{"formula": "intermetallic MgW4Ir5 (110)", "sg": "P4/mmm", "case": "d_slab = 7.9 Å", "xc": "vdW-DF2", "density of states within about 0.2 eV of the Fermi energy [states/eV per atom]": 0.913}
{"formula": "intermetallic La2Rh3CuGa4", "sg": "P-4m2", "xc": "PET-MAD-S 1.6 (machine-learned potential)", "B_0 [GPa]": 100}
{"formula": "Ga2AlBN4", "sg": "P-42m", "case": "Si substituting for B, 1 in 4", "xc": "optB88-vdW", "remark": "doubtful: it includes the strain energy of another functional's geometry", "substitution energy E_sub [eV]": 0.69}
{"formula": "vanadium platinum sulfide (VPtS4)", "sg": "C2/m", "case": "2D slab, 1L", "xc": "r2SCAN+D3(BJ)", "density of states within about 0.2 eV of the Fermi energy [states/eV per atom]": 0.220, "electron spin polarization in an energy window around E_F [%]": 58.63, "highest spin moment of any atom [μ_B]": 1.109}
{"formula": "scandium nickel phosphide (ScNi2P2)", "sg": "P-3m1", "case": "Ta_Sc defect, substitution level 1/6", "xc": "DFT-PBEsol", "density of states within about 0.4 eV of the Fermi energy [states/eV per atom]": 0.677}
{"formula": "intermetallic Zr5Ga3", "case": "film, in (101) orientation,, ca. 7 Å thick, outermost gallium exchanged for indium", "xc": "DFT (LDA)", "calculated band gap [eV]": 0.00}
{"formula": "ordered Sr0.5Ca0.5O", "sg": "P4/mmm", "xc": "optB88-vdW", "calculated largest spacing between adjacent energy levels near the Fermi level [eV]": 3.348, "calculated HOMO-LUMO energy gap ΔE_HL [eV]": 3.348}
{"formula": "intermetallic FeZn2 (110)", "sg": "I4/mmm", "case": "d_slab = 5.5 Å", "xc": "PBEsol+DMFT", "largest long-lived d-shell local moment in the paramagnetic state [μ_B]": 2.232, "max. d-shell μ_inst [μ_B]": 2.492}
{"formula": "cobalt germanide (Co7Ge)", "sg": "Pmm2", "case": "V_Co⁰ defect (site 2 of 5), 32-site supercell", "xc": "DFT-r2SCAN", "mean radial displacement of the defect's first coordination shell (positive outward) [Å]": -0.021, "maximum change in position of a host atom [Å]": 0.121}
{"formula": "sodium mercury fluoride (Na2HgF4)", "sg": "C2/m", "case": "(001) surface, d_slab = 15.3 Å", "xc": "DFT-r2SCAN", "VBM depth below vacuum [eV]": 6.92}
{"formula": "V4AuSiB2", "sg": "Amm2", "xc": "DFT-PBEsol", "mean atomic volume [A^3/atom]": 12.0}
{"formula": "potassium zinc antimonide (KZnSb)", "sg": "P-6m2", "case": "(11-20) surface, d_slab = 6.7 Å", "xc": "DFT-PBEsol", "calculated lowest direct bandgap [eV]": 0.728}
{"formula": "intermetallic MgSc2Ni", "sg": "P4/mmm", "xc": "DFT-r2SCAN", "density of states within about 0.4 eV of the Fermi energy [states/eV per atom]": 0.715}
{"formula": "intermetallic W2Mo13", "sg": "P-1", "xc": "DFT-PBEsol", "remark": "without LO-TO splitting", "highest-frequency Γ mode without LO–TO splitting [cm⁻¹]": 253}
{"formula": "intermetallic Ru5Sn7", "sg": "I4mm", "xc": "LAK", "remark": "doubtful: it includes the strain energy of another functional's geometry", "ΔE_f [eV atom⁻¹]": -0.01}
{"formula": "dilithium oxide", "sg": "Fm-3m", "case": "Si_O defect, substitution level 1/16", "xc": "DFT (LDA)", "total spin magnetic moment of the cell [μ_B]": 2, "highest spin moment of any atom [μ_B]": 0.480}